First-principles data

CrB-type YGe in Cmcm by PET-OMAD-S (machine-learned potential) => enthalpy of formation -0.98 eV per atom
ordered Hf0.5Zr0.5CoCuZn in No. 115 by SevenNet-l3i5 (machine-learned potential) => enthalpy of formation -0.26 eV per atom
ordered MgPbSb0.5P0.5As in No. 1 by DFT (PBEsol) => enthalpy of formation -0.05 eV per atom
Al2NbMo3N2 in No. 156 by PET-MAD-S 1.6 (machine-learned potential) => enthalpy of formation -0.43 eV per atom